r2SCAN gives Ba2 Nb1 O6 Tl1 [No. 148] (+1.6% [0001] uniaxial strain, lateral dimensions fixed) (remark: doubtful) a harmonic mean of the directional hole effective masses of 0.747 mₑ.